First-principles data

## AgGaKFrCl6 (space group F-43m)
r²SCAN results
onset of strong absorption (10 per μm): 3.537 eV
reflectance at 589 nm: 11.40 %
refractive index at 589 nm: 2.018
extinction coefficient at 589 nm: 0.038
refractive index at 193 nm: 2.013
extinction coefficient at 193 nm: 0.388